Computed values

Calculations on In_P near the Al₂O₃/In-terminated InP(001) interface (4.7 Å into the InP from interface 2, the lower cation-terminated (001) face of InP against Al2O3, at a site bonded to 4 In) with HISS (remark: one site in one model; a metastable level in HSE06; includes a wider rearrangement of the stack; not converged with the cell's size; the same calculation in HSE06 missed its lab check) yield a thermodynamic charge-state transition energy (+3/+1) from the valence band top of InP of 0.62 eV. Calculations on a P vacancy near the interface of HfO2 on In-terminated InP(001) (8.0 Å into the InP from interface 1, the upper cation-terminated (001) face of InP against HfO2, at a site bonded to 4 In) with HSE06 hybrid DFT (remark: one site in one model; not converged with the cell's size; this method missed its lab check) yield a thermodynamic charge-state transition energy (+3/+1) from the valence band top of InP of 0.23 eV, a trap depth below the InP conduction band edge, +3/+1 transition of 1.09 eV, a (+3/+1) charge transition level above the a-HfO₂ VBM of 2.02 eV, an E_CBM(a-HfO₂) − ε(+3/+1) of 3.53 eV, a thermodynamic charge-state transition energy (+1/-1) from the valence band top of InP of 1.06 eV and a trap depth below the InP conduction band edge, +1/-1 transition of 0.26 eV. With HSE06 hybrid DFT, we obtain for a single arsenic vacancy near the interface of fully strained In₀.₅Ga₀.₅As on (001)-oriented InP (In₀.₅Ga₀.₅As side of interface 1, d = 3.7 Å, NN = 2 Ga + 2 In) (remark: one site in one model; one charge is only metastable; the defect moves or rebonds away from this site; not converged with the cell's size; this method missed its lab check) a thermodynamic charge-state transition energy (-2/-3) from the valence band top of InP of 1.41 eV and a trap depth below the InP conduction band edge, -2/-3 transition of -0.08 eV.